First-principles data

B3LYP-D4/C-PCM with no outer waters gives [La(NO3)(OH)(H2O)6]+ in aqueous media (distorted dodecahedral, singlet, ligand bound by 1 O; ligand, in any protonation state: nitrate) a r(La–O_lig) of 2.665 Å, a lanthanum–hydroxide bond length of 2.393 Å, a shortest La–O_w bond distance of 2.628 Å and a longest La–OH2 bond length of 2.790 Å.